When Na4BiNiO6 in C2 is calculated with r2SCAN+U, the density is 5.39 g/cm³ and the energy above competing phases is 24 meV/atom.

We ran r2SCAN+rVV10 on UBr3Cl in Imm2 and found that its theoretical band gap is 0.68 eV.

We ran r2SCAN+U on CuFeF5 in C2 and found that its formation energy is -2.24 eV/atom.

When Cu3GeO5 in P-1 is calculated with DFT-r2SCAN, the magnetic moment is 0.11 μB/atom.

We ran r2SCAN+rVV10 on NaNi2AlO6 in C2/c and found that its magnetic moment is 0.00 μB/atom.

As measured, ZrO2 (P42/nmc) has a band gap of 5.8 eV (tetragonal). When t-zirconium oxide (start: r²SCAN) is calculated with GW (G0W0@r2SCAN), the theoretical band gap is 6.01 eV.

When TlSbO2 in C2/c is calculated with DFT-HSE06, the theoretical least direct gap is 2.83 eV.

When nitrate of soda in Ccc2 is calculated with DFT-r2SCAN, the magnetic moment is 0.00 μB/atom.

When UPt2GaSi in I4mm is calculated with DFT-r2SCAN, the magnetic moment is 0.00 μB/atom.

When Cu3Au-type HfIr3 is calculated with DFT-PBE, the shear modulus is 153.2 GPa and the Young's modulus is 388 GPa.

We ran DFT-HSE06 on LuIr2Te4I3 in P-1 and found that its theoretical least direct gap is 1.04 eV.

When BaCrRuH6 in C2/c is calculated with DFT-r2SCAN, the largest atomic moment is 2.81 μB, the magnetisation is 0.00 T and the lead of parallel spins over the best other order is -9 meV per magnetic atom.

We ran DFT-r2SCAN on CsKTa2O6 in C2/m and found that its formation energy is -2.86 eV/atom.

When disodium selenide in P-62m is calculated with DFT-HSE06, the theoretical least direct gap is 2.42 eV.

When CaU2O6 in P-3m1 is calculated with DFT-r2SCAN (remark: the magnetic order is undecided), the largest atomic moment is 0.82 μB, the magnetisation is 0.20 T and the lead of parallel spins over the best other order is 0.0 meV per magnetic atom.

We ran DFT-r2SCAN on ScAl4CON3 in R3m and found that its volume is 10.9 Å³/atom.